DFT results

Formula	Case	Method	Remark	Log10 of the forward rate constant in s⁻¹ (200 °C)	Log10 of the forward rate constant in s⁻¹ (300 °C)	Log10 of the forward rate constant in s⁻¹ (400 °C)
elementary step MoO₂I₂* → MoOI₂* + O* on CH₃-covered Mo(321) with 7.2 preadsorbed CH₃ per nm²	1.11 nm² of surface per periodic cell	harmonic transition-state theory on RPBE//rev-vdW-DF2	the layer rearranges into a higher form than its reference, and a lower one may exist; the saddle has no imaginary mode on a rigid slab; the search may have missed a lower arrangement of the layer; may be too fast, as any rise to the separated fragments isn't counted	4.8	6.1	7.1
H–H bond cleavage (H₂* → 2 H*) on Ir(211) at a Cp precoverage of 2.2 per nm²	1.82 nm² of surface per periodic cell	harmonic transition-state theory on optB88-vdW//rev-vdW-DF2	the same calculation in rev-vdW-DF2 missed its lab check on clean surfaces' barriers; it may split as it lands; the saddle is mainly another motion than the bond's breaking	11.0	11.2	11.3
the reaction Rh(cyclo[CCHCHCHCH])(cod)* → Rh(cod)* + cyclo[CCHCHCHCH]* on Rh(211)	cod: 1,5-cyclooctadiene	harmonic transition-state theory on optB88-vdW//rev-vdW-DF2	the same calculation in rev-vdW-DF2 missed its lab check on barriers; an adsorbate's ring lies on the surface, and has nearly left its metal; no saddle, and the path may rise further	7.7	8.6	9.3
reaction Ru(CH2CHCHCH2)(PhEt)* → Ru(CH2CHCCH2)(PhEt)* + H* on Ru(10-15) precovered with 5.9 CO per nm²	1.69 nm² cell, PhEt: ethylbenzene	harmonic transition-state theory on optB88-vdW//rev-vdW-DF2	the same calculation in rev-vdW-DF2 missed its lab check on clean surfaces' barriers; an adsorbed state may be short-lived; may be too fast, as any rise to the separated fragments isn't counted	6.0	7.2	8.0